Computed values

With r2SCAN meta-GGA, we obtain for a (10-10) thin film of Mg6La2Ge3 (film thickness ~7 Å, plane indexed on the ordered lattice, Pb replacing the outermost Ge atoms) a computed energy gap of 0.00 eV.
Calculations on tetragonal BaSrAgSbO6 (#82) with HSE06 hybrid DFT yield a computed energy gap of 2.24 eV.